Formula  Symmetry  Theory  Real dielectric function ε_1(633 nm)  ε″(633 nm)
Sr2Co4GaSi3  P4mm  r2SCAN  1.4  11
Ca2EuAsCl3  P4/mmm  r²SCAN+rVV10  5.4  1.1
RhIr2Pt  P4mm  r2SCAN  -29  33
C14 GdRu2  -  r2SCAN  -3.2  32
Ag4Zn3Ga4  Pmmm  r2SCAN  -23  18
PdPt4Zn5  P4/mmm  r2SCAN  -5.5  14
Ca4Zn3Ga  R-3m  r2SCAN  -4.9  11
AgPdPt2O6  Cmmm  r2SCAN  13  9.3
terbium diantimonide (TbSb2)  Cmce  r²SCAN+rVV10  2.5  13
Sr2Au3P  Pmm2  r2SCAN  1.7  7.2
MgCu3  I4/mmm  r2SCAN  -14  3.4
Sc3Au2Al4  C2/m  r2SCAN  -2.3  15
PdBiAs2  C2/m  r2SCAN  -3.1  22
Zr2In3  P4/m  r2SCAN  4.5  21
Nb5Ge2As  I4/mcm  r2SCAN  0.57  19
Ca3Pd2Ge4  C2/m  r2SCAN  0.24  14
Nb4Pt  C2/m  r2SCAN  -9.5  32
ZrNiRhGa  I-4m2  r2SCAN  13  27
SrRh4B4  P4_2/n  r2SCAN  7.4  19
Ca2Pt3Sn  R-3m  r2SCAN  -9.7  15
Y5Ru3Ga2  I2_13  r2SCAN  7.8  22
SrCuAl2Si  I4mm  r2SCAN  12  16
Ca6Ag5Bi  Immm  r2SCAN  -4.5  12
Sr2ZnSn3  Pmm2  r2SCAN  7.3  18
HfMoSb4  Cm  r2SCAN  15  26
CaBiMgO4  Imma  r2SCAN  3.7  0.02
Mg2Pd2Al  C2/c  r2SCAN  -12  17
PdPt2Zn8  Immm  r2SCAN  -16  15
SrPtZn2Al  Imm2  r2SCAN  -17  16
Y2Pd5Ga4  Fmmm  r2SCAN  -5.4  12
Ti3Co4Sn  P4/mmm  r2SCAN  22  26
CaMn3Ge2  P6_3/mmc  r2SCAN  6.2  12